Computed values

[HSE06] HfTiSi4C6 [Cm] (remark: doubtful: it includes the strain energy of another functional's geometry): formation energy = -0.16 eV per atom
[PBEsol] CaYCu2Ga [Imm2]: formation energy = -0.34 eV per atom
[SCAN] AgAlPbSe4 [I-4] (remark: doubtful: it includes the strain energy of another functional's geometry): formation energy = -0.45 eV per atom
[TM] YTi2Co2 [I4/mmm] (remark: doubtful: it includes the strain energy of another functional's geometry): formation energy = -0.21 eV per atom
[PET-MAD-S 1.6 (machine-learned potential)] PtPd2Sn [P4/mmm]: formation energy = -0.48 eV per atom
[LAK] Sn2ZrSSe5 [P3m1] (remark: doubtful: it includes the strain energy of another functional's geometry): formation energy = -0.76 eV per atom
[OFR2] Mg3Se2Te [P3m1]: formation energy = -1.16 eV per atom
[LDA+SOC] BaRh2Sn [P6_3/mmc]: formation energy = -0.42 eV per atom
[LDA] TaMoNiGa5 [Pmm2] (remark: doubtful: it includes the strain energy of another functional's geometry): formation energy = -0.24 eV per atom
[PBEsol] Pb3Cd2S5 [R-3m]: formation energy = -0.53 eV per atom
[PET-MAD-S 1.6 (machine-learned potential)] BeMg7S6Se2 [P3m1]: formation energy = -1.51 eV per atom
[PET-OMat-S (machine-learned potential)] CaPt2ZnSi [P4/nmm]: formation energy = -0.88 eV per atom
[AM05] V4AuAlSi2 [P-6m2] (remark: doubtful: it includes the strain energy of another functional's geometry): formation energy = 0.13 eV per atom
[WC] Ag2SbInSe4 [Ama2] (remark: doubtful: it includes the strain energy of another functional's geometry): formation energy = -0.09 eV per atom
[AM05] Sr2ZrPd3Sb4 [P-4m2]: formation energy = -0.78 eV per atom
[PBEsol] CrRu5 [Cmmm]: formation energy = 0.12 eV per atom
[PBEsol] AgIn2F7 [R-3m]: formation energy = -2.13 eV per atom
[TM] Nb2MoAl12 [Cm] (remark: doubtful: it includes the strain energy of another functional's geometry): formation energy = -0.19 eV per atom
[HSE06+D3(BJ)] C11H15AuCl2N2O2 [P1] (remark: doubtful: it includes the strain energy of another functional's geometry): formation energy = -0.23 eV per atom
[LDA] Hf3Br2Cl4 [P3m1] (remark: doubtful: it includes the strain energy of another functional's geometry): formation energy = -1.86 eV per atom
[HSE06] Nb4Pt3Rh [Pmmm]: formation energy = -0.74 eV per atom
[LDA] Li2HgBr4 [Aem2] (remark: doubtful: it includes the strain energy of another functional's geometry): formation energy = -1.29 eV per atom
[r²SCAN+D3(BJ)] magnesium metagermanate [P2_1/m]: formation energy = -2.37 eV per atom [measured: MgGeO3 (phase not stated): formation enthalpy -1208.3 kJ/mol (298 K)]
[PET-OMAD-S (machine-learned potential)] RhInCu2 [Pmm2]: formation energy = -0.01 eV per atom